Calculations on HfTiCN (P2/m) with r2SCAN meta-GGA yield an electrical resistivity at 300 K of 18.9 uOhm cm. With DFT (PBEsol), we obtain for monoclinic Mg2BeHgZn2Te6 (C2, monoclinic) a computed E_gap of 1.27 eV. With DFT (PBEsol), we obtain for monoclinic ordered CsGaSe0.5Te1.5 (C2, monoclinic) (remark: without LO-TO splitting) a highest optical phonon frequency at Γ of 228 cm^-1. With r2SCAN meta-GGA, we obtain for V3Mo (Immm) a volume of 13.8 Å^3/atom. Calculations on orthorhombic ordered In0.8Al0.2P (Imm2, orthorhombic) with HISS yield a hole conductivity effective mass (directional harmonic mean) of 0.266 m0. With DFT (PBEsol), we obtain for rhombohedral GaAl6N3As4 (R3m, rhombohedral) (on the lattice of GaAl6N3P4) a DOS within ~0.4 eV of E_F of 0.119 states/eV per atom. Calculations on monoclinic Cu2ZnSnSe3S (Cm, monoclinic) with r2SCAN meta-GGA yield a formation energy per atom of -0.50 eV per atom. Calculations on layered LiNbO2 (+2% biaxial strain in the (10-10) plane) with DFT-LDA yield a static ε_r of 16.3. Calculations on AlBP2 (P-4m2) (-1.5% uniaxial strain along [110]) with PBEsol on HSE06 bands + spin-orbit coupling yield an isotropically averaged electron mobility μ_e at 300 K of 671.6 cm²/(V s), an average electron mobility perpendicular to the stress at 300 K of 807.3 cm²/(V s), a hole mobility at 300 K averaged over x, y and z of 704.5 cm²/(V s) and a hole mobility parallel to the applied stress at 300 K of 724.4 cm²/(V s). Calculations on orthorhombic LaYMo2N6 (Amm2, orthorhombic) (-0.75% biaxial strain in the (010) plane) with r2SCAN meta-GGA yield a cell length a of 6.115 Å, a cell length b of 3.505 Å, a unit cell dimension c of 13.30 Å, a crystallographic density D_x of 5.868 g cm⁻³, a mean nearest-neighbour distance of 1.960 Å and a minimum first-shell distance around Y of 2.418 Å. Calculations on Ca3SnPb2Se6 (C2/m) with DFT-LDA (remark: doubtful: the gap is so narrow that the bands may be inverted) yield a hole conductivity effective mass (directional harmonic mean) of 0.073 m0. With r2SCAN meta-GGA, we obtain for BeGeAs2 (I-42d) an arithmetic mean of the Voigt and Reuss shear moduli of 58.05 GPa, a modulus of elasticity (Hill average) of 139.3 GPa, a single-crystal elastic constant C11 of 134.3 GPa, a single-crystal elastic constant C12 of 49.54 GPa and a single-crystal elastic constant C13 of 47.61 GPa.